Q: What does DFT-LDA give for Pd?
A: The polarization-averaged intraband plasma energy is 7.398 eV and the orientation-averaged ρλ product is 4.126 10⁻¹⁶ Ω m².
Experiment gives it a plasma energy of 6.5 eV (crystalline, Drude range up to 0.16 eV, damping 0.16 eV, optical).